- a free-standing (-111) film of 2 cation layers cut from monoclinic (P21/c) HfO2, with 4 H2O taken up on each face per 44 Å² cell: r²SCAN+rVV10 (remark: the same calculation in HSE06 missed its lab check; some molecules are loosely bound and turn easily; sensitive to the arrangement of H; the k-mesh can miss a band edge) ionisation energy I from bulk E_v (mean of top and bottom faces) 5.36 eV
- free-standing (100) slab of monoclinic (P21/c) ZrO2 with 6 cation layers, with 2 HF taken up on each face per 28 Å² cell: one-shot HSE06 on r²SCAN+rVV10 orbitals and geometries (remark: this method missed its lab check; sensitive to the arrangement of H; the k-mesh can miss a band edge) ionisation energy I from bulk E_v (mean of top and bottom faces) 8.66 eV
- free-standing (001) slab of monoclinic (P21/c) Hf0.5Zr0.5O2 with 6 cation layers, Hf and Zr in alternate planes, with 1 × (O added as a peroxide) on each face per 27 Å² cell: HSE06 on r²SCAN+rVV10 geometries (remark: not checked against measurements; the k-mesh can miss a band edge) ionisation energy on the higher-vacuum-level side 8.00 eV, ionisation potential referenced to the lower of the two faces' vacuum levels 7.66 eV, depth of the conduction band minimum below the higher of the two surface vacuum levels 3.04 eV, electron affinity of the surface with the lower vacuum level 2.70 eV, calculated E_g (counting any surface states) 5.0 eV